Calculated properties

- FeScAlCrTe6 (space group P21/m): r2SCAN+rVV10 V/N 29.3 Å³/atom
- W2Ni3Si (space group P63/mmc): r²SCAN V/N 12.0 Å³/atom